Calculated properties

At the DFT-PBE level, Zn2Cd2Se3Te (space group Pmm2) (remark: without LO-TO splitting) shows a highest phonon wavenumber at q = 0 (without LO–TO splitting) of 196 cm⁻¹.